First-principles data

BaBi2O4 (R-3m) | rVV10 | lowest optical phonon at the zone centre (negative if imaginary) 39.69 cm⁻¹
orthorhombic CaZrO3 (Pnma), K substituting for Zr, 1 in 8 | DFT-LDA (remark: doubtful: it includes the strain energy of another functional's geometry) | substitution energy 13.76 eV
Hf5Ta2C7 (P-1), neutral Hf on the Ta site, 28-atom host supercell | GGA-PBEsol (remark: doubtful: it relaxed to a cell whose proportions differ from the given one's by over 8%) | density of states within about 0.4 eV of the Fermi level 0.190 states/eV per atom
BaNi2Si (P6_3/mmc) | SevenNet-l3i5 (machine-learned potential) | shear modulus (Hill average) 26.58 GPa | Young's modulus (Hill average) 71.13 GPa | elastic constant C11 145.6 GPa | elastic constant C12 55.28 GPa | elastic constant C13 39.87 GPa | elastic constant C33 108.2 GPa
NbAu2 (P6/mmm), Zn-for-Nb substitution, substituted fraction x = 1/9 | r²SCAN | density of states within about 0.4 eV of the Fermi level 0.405 states/eV per atom
stannite-type Cu2ZnSiTe4, vanadium-for-Si substitution, substituted fraction x = 1/4 | GGA-PBEsol | net spin moment of the cell 1 μB | largest spin moment on one atom 1.384 μB
Pd2Se3, isolated sheet | HSE | theoretical widest gap near the Fermi level 1.387 eV | theoretical gap between filled and empty levels 1.387 eV
CoPdSb2(10-10) slab (P-3m1), 13.7 Å thick | r²SCAN | surface energy 0.91 J/m2